First-principles data

Na₃Mg₂F₇ (I4/mmm) was studied in HSE, where its computed band-gap energy equals 8.21 eV.
Within HSE, NaLi₃Np₂Se₆ (C2/m) is found to have a computed band-gap energy of 1.58 eV.
Within HSE, K₃Mg₂H₇ (I4/mmm) is found to have a computed band-gap energy of 4.52 eV.
Within GW (G₀W₀@r2SCAN), Se2S (C2) is found to have a computed band-gap energy of 2.24 eV.
Ac₂AsH₃ (C2/m) was studied in r²SCAN, where its computed band-gap energy equals 1.56 eV.
Within r²SCAN, Ti₆ZnSe₂ (P-62m) is found to have a computed band-gap energy of 0.00 eV.
Ca₄CoSn₈ (Pmm2) was studied in r²SCAN, where its computed band-gap energy equals 0.00 eV.
ZnPdTeO₆ (P-31c) was studied in HSE, where its computed band-gap energy equals 3.25 eV.
SrCaZnP₂ (Cmc2₁) was studied in HSE, where its computed band-gap energy equals 1.00 eV.
C₇H₆CuIN₄ (C2) was studied in r2SCAN+rVV10, where its computed band-gap energy equals 1.67 eV.
MgNiAu₂O₆ (C2/c) was studied in HSE, where its computed band-gap energy equals 0.00 eV.
Within r2SCAN+rVV10, Ti₂SbSe₆ (C2/m) is found to have a computed band-gap energy of 0.00 eV.